{"formula": "Mo atom inserted into amorphous Al2O3", "case": "q = +4, average of the lowest-energy sites of the cells", "xc": "DFT-r2SCAN", "remark": "a learned potential made the glass", "q_Bader(Mo) [e]": 2.26, "total spin moment M_tot [Bohr magnetons]": 2}
{"formula": "an isolated pair of neutral Nb and Xe atoms", "case": "lowest electronic state found, positive if the Xe end is positive", "xc": "scalar-relativistic r2SCAN", "dipole at 0.8 Å internuclear separation [D]": 2.58, "dipole at 0.9 Å internuclear separation [D]": 2.89, "dipole at 1 Å internuclear separation [D]": 2.96, "dipole at 1.1 Å internuclear separation [D]": 2.47, "dipole at 1.2 Å internuclear separation [D]": 1.71, "dipole at 1.3 Å internuclear separation [D]": 1.04}
{"formula": "free-standing ZrO2 slab (parent phase: polar orthorhombic Pca21, orientation: (111), cation layers: 5)", "case": "c as polar axis, positive polar surface functionalized with OH⁻ and negative one with H⁺, areal density 2 per 46 Å² each", "xc": "one-shot HSE06 on r2SCAN+rVV10 orbitals and geometries", "remark": "this method missed its lab check; sensitive to the arrangement of H; the k-mesh can miss a band edge", "ionization energy from the bulk VBM at the positive polar surface [eV]": 6.51, "ionisation energy from the bulk band edge (polarisation's negative face) [eV]": 6.49}
{"formula": "O vacancy in amorphous In–Zn–O with a cation ratio In:Zn of 5:1", "case": "174-atom cell, configuration 1, Fermi energy at the conduction band edge, ½O2 reference", "xc": "DFT-r2SCAN", "remark": "a learned potential made the glass; not checked against measurements", "formation plus migration energy for long-range diffusion, from the lowest-energy site, charge state +2 [eV]": 2.27}